TaWS3Se (Cm), sheet, 1 layer by r2SCAN+D3(BJ) => calculated E$_{gap}$ 0.0 eV
MnCoZn2 (I4/mmm), (100) surface, 7.3 Å film by PBEsol+DMFT => calculated E$_{gap}$ 0.0 eV